Simulation summary

amorphous SiO2 with 4.1 OH per nm², reaction O-H* + MoOCl4 → O-MoCl4(OH)*, 1.45 nm² cell
functional: ωB97M-V//r2SCAN+rVV10
remark: r2SCAN+rVV10 missed its lab check on barriers; one patch of a glass that a learned potential made; the slab has a lower form
activation barrier from the adsorbed state: 1.23 eV
ETS relative to the separated reactants: 0.25 eV

H-covered Si(001)-2×1, strained by −1.5% in its plane, reaction GeH4(g) + H* → GeH3* + H2(g) (exchange with a surface group; the molecule's Ge atom gives one of its own H atoms to the leaving group, and takes the surface's) at a surface Si atom, 2.29 nm² cell
functional: rev-vdW-DF2//r2SCAN+rVV10
remark: not checked against measurements; a lower path may exist
activation energy from the adsorbed state: 1.95 eV
ETS relative to separated reactants: 1.77 eV
reverse barrier from the adsorbed products: 2.15 eV
overall activation energy, largest rise from any state to a later one, with desorption included: 1.95 eV